TaP(101)/CuGaO2(11-20) contact | r²SCAN+rVV10 with HSE06 band edges (remark: this method failed a lab check: a barrier's change between two metals on one substrate) | Schottky barrier Φ_n 0.59 eV | Schottky barrier Φ_p 1.85 eV
SrS(100) on top of PdS2(001) | r²SCAN+rVV10 with HSE06 band edges | valence band offset of SrS with respect to PdS2 -0.33 eV | conduction band offset of SrS with respect to PdS2 2.18 eV